Simulation summary

barium lutetium oxide Ba3Lu2O7 (I4/mmm), under 12 GPa pressure | HSE06 | volume 15.3 Å³/atom
Pb5S2Se2Te (R3m), +1% uniaxial strain along [0001] | MACE-MPA-0 (machine-learned potential) | volume 30.1 Å³/atom